PBEsol predicts that the (010) surface of PtPdSi2 [Pmc21] (6.0 Å film) has a computed band gap of 0.0 eV.
RPA@r2SCAN gives NiPdAl₂ [P2₁] a mixing energy relative to PdAl and NiAl in the P213 structure of 4.045 meV atom⁻¹.
PBEsol predicts that the (11-20) surface of PrTlTe2 [R-3m] (4.5 Å film) has a max. atomic spin moment ms of 2.081 μB.
PBEsol predicts that the neutral Pd vacancy (4-fold site) in ScPd₇P₂ [I4/mmm] (30-atom supercell, elemental reference states) has an E_form of 1.2 eV.
PBEsol gives the (001) surface of TiNb10 [C2/m] (18.5 Å film) a surface energy per unit area of 2.6 J/m2.
r²SCAN gives CaCu₂GeS₄ [I-42m] (remark: doubtful) a CBM effective mass of 0.74 mₑ.
TASK gives the (001) surface of CsBeF3 [P212121] (19.4 Å film) (remark: doubtful: the result may have an error that comes from the set-up or the analysis) a computed direct band gap of 7.722 eV.
HSE12 gives a (001)-oriented TiCo surface [Cmcm] (7.9 Å slab) a work function φ of 4.5 eV.
vdW-DF-cx predicts that the (010) surface of InAuNiSn [C2/m] (8.3 Å film) has a work function φ of 4.2 eV.
mBEEF gives O incorporated on the N sublattice (site 1 of 6) in Hf₃Zr₄CN₆ [P1] (1 of 12 replaced) (remark: doubtful: it includes the strain energy of another functional's geometry) a ΔE_sub of -1.3 eV.
HSE12s gives the (10-10) surface of Ni6Ge2Si [P-62m] (22.2 Å film) a work function φ of 4.9 eV.
PET-OMat-S (machine-learned potential) predicts that RhAl₆Ge₂ [P-62m] has a volume per atom of 17 Å^3/atom.
PBEsol+D3(BJ) gives the (11-20) surface of SrBeAsH [P3m1] (5.9 Å film) (remark: doubtful: it includes the strain energy of another functional's geometry) a surface energy per unit area of 1.3 J/m2.
MACE-MPA-0 (machine-learned potential) gives a (11-20)-oriented LaPtBi surface [P6₃mc] (7.1 Å slab) a surface energy per unit area of 0.8 J/m2.
HISS predicts that a nanosheet of HfZrSSe₃ [Cm] (2 monolayers) has a computed direct band gap of 1.620 eV.
r²SCAN gives the neutral Ta vacancy in NaBi₂TaO₆ [R3] (40 atoms per supercell) an average outward relaxation of the first-neighbor shell around the defect of 0.384 Å and a largest displacement of a host atom of 0.515 Å.
rev-vdW-DF2 gives the (010) surface of Sc4S5Se [C2/m] (7.4 Å film) (remark: doubtful: it includes the strain energy of another functional's geometry) a surface energy per unit area of 0.8 J/m2.
PBEsol gives a (11-20)-oriented Ru₂Co surface [P-6m2] (6.6 Å slab) a surface energy per unit area of 3.4 J/m2.
r²SCAN gives the neutral N vacancy in Zr₅N₂ [P-1] (28-atom simulation cell, N-rich chemical potentials) an E_form of 4.2 eV.
vdW-DF2 gives the neutral O vacancy (4-fold site) in SrTi₂Nb₂O₆ [P4/mmm] (33 atoms per supercell) a computed gap between the highest occupied and lowest unoccupied levels of 0.000 eV.
HSE06 gives neutral antisite Pt on the La sublattice (site 6 of 7) in La₇RuPt₄ [Cm] (36 atoms per supercell) an electronic density of states near the Fermi level (within about 0.4 eV) of 0.554 states/eV per atom.
PBEsol gives Ni substituting for Al (8-fold site) in Pd5Al3 [Pbam] (1 in 12) a ΔE_sub of 1.6 eV.
r²SCAN predicts that a (10-10) film of Ti6NiAs2 (about 12 Å thick (on the ordered crystal's own axes)) (remark: doubtful) has a work function φ of 3.8 eV.
MACE-MPA-0 (machine-learned potential) gives HfV₂WN₂ [P4mm] a modulus of rigidity (Hill average) of 116.2 GPa, a modulus of elasticity (Hill average) of 305.4 GPa, an elastic tensor component C11 of 472.9 GPa, an elastic tensor component C12 of 216.4 GPa, an elastic tensor component C13 of 178.4 GPa and an elastic tensor component C33 of 386.8 GPa.